First-principles data

Compound & Space group & System & Theory & Excess volume of the cell with one added He atom over the pristine cell [Å3] & Δμ$_{tot}$ of the cell upon incorporation of a single He atom [Bohr magnetons] \\
\hline
hexagonal Hf$_4$SiN$_3$ & P6$_3$/mmc & He$_\text{i}$ & r²SCAN & 6.7 & 0.00 \\